At the PBEsol on HSE06 geometries level, the Sc–C complex (Sc_Al–C_N) in wurtzite aluminium nitride (space group P63mc) (charge 0, spin 1/2, about C3v symmetry, nucleus: Sc with 3 N at 2.04 to 2.05 Å and 1 C at 2.12 Å, part of the defect, 2.12 Å from the atom with the most spin) (remark: transition-metal guests' couplings missed their lab check) shows an isotropic ⁴⁵Sc hyperfine coupling a of 248 MHz and an axial ⁴⁵Sc hyperfine coupling b (A∥ = a + 2b) of 31.3 MHz.